r2SCAN on HSE06 geometries gives substitutional Hg on the Ga site in β-gallia [C2/m] (charge 0, spin 1/2, on the Ga site with 6 O at a mean 2.00 Å, about C1 symmetry, nucleus: Ga with 6 O at 1.94 to 2.04 Å, 3.13 Å from the atom with the most spin) (remark: the isotropic part lacks core polarization; in a test radical the isotropic part was over 25% off the all-electron value) a ⁶⁹Ga isotropic hyperfine coupling of -22.2 MHz and a ⁶⁹Ga anisotropic hyperfine parameter b (A∥ = a + 2b) of -0.32 MHz.
HSE06 predicts that substitutional As on the N site adjacent to substitutional Ca on the Ga site in gallium(III) nitride (charge +2, spin 1/2, about C1 symmetry, nucleus: Ga with 3 N at 1.90 to 1.94 Å and 1 As at 2.38 Å, 2.38 Å from the atom with the most spin) (remark: the isotropic part lacks core polarization) has a ⁶⁹Ga isotropic hyperfine coupling of -8.03 MHz and a ⁶⁹Ga anisotropic hyperfine parameter b (A∥ = a + 2b) of 17.5 MHz.
r2SCAN on HSE06 geometries gives substitutional Cu on the Ga site in gallium(III) phosphide (charge 0, spin 1, about C3v symmetry, nucleus: Ga with 4 P at 2.36 to 2.38 Å, 3.81 Å from the atom with the most spin, mean of 6 alike) (remark: sensitive to the k-mesh; the isotropic part lacks core polarization; in a test radical the isotropic part was over 25% off the all-electron value) a ⁶⁹Ga isotropic hyperfine coupling of -8.10 MHz and a ⁶⁹Ga anisotropic hyperfine parameter b (A∥ = a + 2b) of 2.63 MHz.
HSE06 predicts that a Ga-on-As antisite defect adjacent to substitutional Si on the As site in gallium(III) arsenide (charge +1, spin 1, about Cs symmetry, nucleus: Ga with 3 Ga at 2.55 to 2.59 Å, part of the defect and with the most spin) (remark: the ground state is unsure; the isotropic part lacks core polarization) has a ⁶⁹Ga isotropic hyperfine coupling of -149 MHz and a ⁶⁹Ga anisotropic hyperfine parameter b (A∥ = a + 2b) of -41.8 MHz.